Computed values

DFT (r2SCAN) run on intermetallic IrAgZnGa (F-43m) finished: lowest zone-centre optic mode frequency (negative when imaginary) = 103.5 cm⁻¹
DFT-PBEsol run on Cs3SO4H (P-43m), on the lattice of Cs3SO4F finished: B0 = 24 GPa
SOGGA run on Zr4N4BrClI2 (Ama2) (remark: doubtful: it includes the strain energy of another functional's geometry) finished: formation enthalpy = -1.70 eV/atom
DFT (r2SCAN) run on Mg2CuInSe4 (P1), P1 order with 54% unlike pairs finished: formation enthalpy = -0.97 eV/atom
DFT (r2SCAN) run on Mn4Sb2AsP (P-3m1) finished: volume per atom = 17.9 A^3/atom
optPBE-vdW run on Pt5Si2 (C2/c) finished: volume per atom = 15.7 A^3/atom
DFT-PBEsol run on intermetallic PuPt3 (P4/mmm) (remark: not the ground state) finished: total magnetic moment per atom = 0.00 μB/atom
PBEsol+D3 run on Sn3S4Se2, nanosheet, +1.5% biaxial strain in its plane finished: ionisation energy = 6.27 eV
DFT (r2SCAN) run on Mn2NbTe4 (C2/m) finished: total magnetic moment per atom = 1.28 μB/atom
DFT-PBEsol run on CsAuHgS2 (Cmme) finished: B0 = 19 GPa
DFT (r2SCAN) run on Zn3Ga2Se6 (zinc gallium selenide) (R3), -1% biaxial strain in the (10-10) plane finished: conduction-band effective mass = 0.18 m_0
PBEsol+SOC run on MgCs2SiTeSe3 (Cm) finished: conduction-band effective mass = 0.58 m_0
DFT (r2SCAN) run on Bi3RuFe2O9 (bismuth ruthenium iron oxide) (P-3m1) finished: theoretical VBM–CBM gap = 0.00 eV
HSE06+D3(BJ) run on C21H12OTe2 (P2/c) (remark: doubtful: the cells may differ in a second way, such as a distortion that only some of them made, so their differences needn't come from the stated change) finished: theoretical minimum vertical band gap = 1.509 eV
DFT-PBEsol run on NiFe3O6 (nickel iron oxide) (Cmmm) (remark: not the ground state; doubtful: the cells may be in different spin or electronic states, so their differences needn't come from the stated change) finished: volume per atom = 9.1 A^3/atom
DFT (r2SCAN) run on intermetallic Rh6PdCu (C2/m), C2/m order with 50% unlike pairs (remark: doubtful: the average over energy may be far from the value at the Fermi level itself, and can even change the other way) finished: near-Fermi-level density of states (DOS, window half-width ≈ 0.4 eV) = 1.302 states/eV per atom